Simulation summary

With r2SCAN+rVV10, we obtain for the etch step (*O)3SiBr + HF(g) → (*O)3SiF + HBr(g) (HF replacing Br) on α-cristobalite SiO2(101) with 4.9 single silanols per nm² (1.63 nm² cell) (remark: not checked against measurements) an adsorption energy before reaction (negative if bound) of -0.64 eV.
Calculations on the reaction O-H* + HfCl4 → O-HfCl3* + HCl (first ligand exchange) on hydroxylated m-HfO₂(-111) (2.3 terminal OH, 2.3 bridging OH and 2.3 H₂O nm⁻²) (1.31 nm² cell) with HSE06-D3(BJ)//r2SCAN+rVV10 (remark: not checked against measurements; includes a rearrangement of the surface; other bonds change too) yield an adsorption energy before reaction (negative if bound) of -3.00 eV.
Calculations on the etch step (*Ge)(*GeH)2GeH + H2(g) → (*GeH)2GeH2 + *GeH (H2 breaking the Ge-Ge back bond) on Ge(110), with one H on each top Ge atom (1.36 nm² cell) with HSE06-D3(BJ)//r2SCAN+rVV10 (remark: not checked against measurements) yield an adsorption energy before reaction (negative if bound) of -0.05 eV and a reaction energy (from the separated reactants to the product) of 0.62 eV.
Calculations on the etch step HF(g) → F (on 1 Zr) + H (on 1 O), with the surface's Zr-F and Zr-F formed, and O-Zr and Zr-F parted (HF splitting its H-F bond, starting over Zr and O) on fluorinated monoclinic ZrO2(-111), with 18.0 F per nm² (1.33 nm² cell) with r2SCAN+rVV10 (remark: not checked against measurements; the surface is metastable, as it has a lower form) yield an adsorption energy before reaction (negative if bound) of -0.79 eV and a reaction energy (from the separated reactants to the product) of -0.02 eV.